First-principles data

AlBPN [Pmc21] was studied in PBE+D3(BJ) (remark: doubtful: it includes the strain energy of another functional's geometry), where its energy of mixing from AlBN2 and AlBP2 in the Pmc21 structure equals 114.7 meV/atom.